First-principles data

MgZn3S3Te (space group P3m1), +6.75% shear strain between [0001] and [1-100] by r²SCAN → calculated E_g 0.86 eV